First-principles data

[PBE] InGaPSb (Pm) (remark: doubtful: it includes the strain energy of another functional's geometry): energy of mixing ΔE_mix (reference states: In2PSb and Ga2PSb, both in space group R3m) = 16.00 meV atom⁻¹